## otherwise uncovered germanium (001) surface with 2×1 periodicity, reaction Cl* + H* → HCl(g) (recombinative desorption) at facing atoms of two dimer rows (Ge-Cl and Ge-H), surface supercell of 2.56 nm²
r2SCAN+rVV10 results
remark: not checked against measurements
overall reaction energy, products separated: 1.64 eV
energy of reaction to the adsorbed products (desorption not included): 1.28 eV
desorption energy E$_{des}$ (gaseous product): 0.36 eV

## otherwise clean Si(001)-2×1 with rebonded SB steps, reaction Br* + H* → HBr(g) (recombinative desorption) at the two atoms of the upper terrace's last dimer (Ge-Br and Ge-H), 4.73 nm² cell
HSE06-D3(BJ)//r2SCAN+rVV10 results
remark: not checked against measurements; a structure isn't fully relaxed; the steps were kept buckled, though a level form with spins is lower in some methods
overall reaction energy, products separated: 2.10 eV

## reaction Ir(cod)(Cp)* → Ir(Cp)* + cod* on Ir(211), cod: 1,5-cyclooctadiene
r2SCAN+rVV10//rev-vdW-DF2 results
remark: this method puts whole depositions too far uphill; an adsorbate's ring lies on the surface, and has nearly left its metal
energy change of the surface reaction, each species adsorbed on its own: -1.91 eV

## the reaction Ni(cyclo[CCHCHCHCH])(CH2CHCH2)* → Ni(CH2CHCH2)* + cyclo[CCHCHCHCH]* on Al-terminated NiAl(100)
optB88-vdW//rev-vdW-DF2 results
remark: this method puts whole depositions too far uphill; an adsorbate's ring lies on the surface, and has nearly left its metal
energy change of the surface reaction, each species adsorbed on its own: -0.54 eV

## reaction Ti(CH3)2Cp2* → Ti(CH2)(CH3)Cp2* + H* on Si/Ti-terminated Ti5Si3(0001)
RPBE//rev-vdW-DF2 results
remark: this method puts whole depositions too far uphill; the program warned about an electronic state; a bond is so stretched that an adsorbate may be little more than its pieces; an adsorbate's ring lies on the surface, and has nearly left its metal
energy change of the surface reaction, each species adsorbed on its own: -0.64 eV

## the reaction HCHO* → HCO* + H* on Ru(0001) precovered with 5.9 Cl per nm², 1.02 nm² cell
optB88-vdW//rev-vdW-DF2 results
remark: not checked against measurements
energy change of the surface reaction, each species adsorbed on its own: -0.44 eV

## glassy HfSiO$_4$, reaction Hf-O + HBr → Hf-Br + H-O of one molecule with one Hf-O bond, reaction at one typical 2.11 Å bond, where the attacked Hf has 6 O ligands and the departing O binds 1 Si and 2 Hf at 92° and 135° to that bond
rev-vdW-DF2 on r2SCAN+rVV10 geometries results
remark: the same calculation in r2SCAN+rVV10 missed its lab check on reaction energies; a learned potential made the glass; other bonds change too; the search is unsure in glasses with a metal; the attacked bond doesn't fully break
product-state energy with the free molecule plus empty glass as the zero of energy (negative = more stable): 1.23 eV

## CO$_2$(ads) → CO(ads) + O(ads) on Rh(111) at an O precoverage of 9.9 nm⁻², A = 1.01 nm²
r2SCAN+rVV10//rev-vdW-DF2 results
remark: not checked against measurements; the layer rearranges into a higher form than its reference, and a lower one may exist; the search may have missed a lower arrangement of the layer; the slab's lower magnetic state isn't used
energy change of the surface reaction, each species adsorbed on its own: 0.92 eV

## the reaction Ta(CH3O)4(NH3)* → Ta(CH3O)3(NH3)* + CH3O* on N-terminated ε-TaN(10-11)
rev-vdW-DF2 results
remark: this method puts whole depositions too far uphill
energy change of the surface reaction, each species adsorbed on its own: -0.51 eV

## α-cristobalite SiO2(101) with 4.9 single silanols per nm², reaction Mg-O-H* + Sn(NMe2)4 → Mg-O-Sn(NMe2)3* + HNMe2 (next cycle's ligand exchange; following O-H* + MgCp2 → O-Mg(C5H5)* + CpH and then O-Mg(C5H5)* + H2O → O-Mg(OH)* + CpH; the grafted Mg is bonded to two O and one OH of the surface), 1.63 nm² cell
HSE06-D3(BJ)//r2SCAN+rVV10 results
remark: not checked against measurements; the reference surface relaxed to a lower form; the starting fragment isn't quite the equation's
reaction energy from separated reactants to separated products: -1.48 eV
reaction energy ΔE from non-interacting reactants to adsorbed products, desorption not included: -2.44 eV
desorption energy of the gaseous byproduct: 0.96 eV

## the reaction OOH* → O2* + H* on Pt(111)
RPBE//rev-vdW-DF2 results
remark: not checked against measurements
energy change of the surface reaction, each species adsorbed on its own: 0.16 eV

## glassy Al$_3$O$_3$N, reaction Al-O + HBr → Al-Br + H-O of one molecule with one Al-O bond, min. found across such bonds
r2SCAN on r2SCAN+rVV10 geometries results
remark: the same calculation in r2SCAN+rVV10 missed its lab check on reaction energies; a learned potential made the glass; the search is unsure in glasses with a metal
product-state energy with the free molecule plus empty glass as the zero of energy (negative = more stable): 1.17 eV

## amorphous Si2N2O with 1.7 NH2, 3.4 OH and 3.4 NH per nm², etch step (*N)(*O)2Si(NH2) + HCl(g) → (*N)(*O)SiCl(NH2) + *OH (HCl breaking the Si-O back bond), at the Si that starts bonded to O at 1.63, O at 1.64, N at 1.71 and N at 1.72 Å, whose 1.63 Å bond breaks, 1.18 nm² cell
HSE06-D3(BJ)//r2SCAN+rVV10 results
remark: not checked against measurements; its edge-sharing tetrahedra may be unusually reactive; one patch of a glass that a learned potential made; one site of one small amorphous model; the surface is metastable, as it has a lower form
reaction energy ΔE$_r$ (product relative to isolated reactants): 0.16 eV

## GaN(0001) with three NH$_2$ and one NH$_3$ per four top-layer Ga atoms, one on each, etch step *Ga + *NH2 + HCl(g) → *Ga-Cl + NH3(g) (HCl turning NH2 into NH3), cell area 1.05 nm²
RPBE//r2SCAN+rVV10 results
remark: not checked against measurements; the polar slab has an unscreened field
energy of the separated products relative to the separated reactants, at the most favourable site found: -1.27 eV
final-state energy before desorption, relative to the separated reactants: -0.44 eV

## the reaction Sc(N(CH3)2)3* + H* → Sc(N(CH3)2)2* + HN(CH3)2* on Sc/Si-terminated ScSi(010) (axes c < a < b)
r2SCAN+rVV10//rev-vdW-DF2 results
remark: this method puts whole depositions too far uphill
energy change of the surface reaction, each species adsorbed on its own: 1.17 eV

## CH$_3$ loss from Al(acac)(CH$_3$)$_2$* giving Al(acac)(CH$_3$)* + CH$_3$* on Mo(111), acac: acetylacetonate
rev-vdW-DF2 results
remark: this method puts whole depositions too far uphill
energy change of the surface reaction, each species adsorbed on its own: -0.34 eV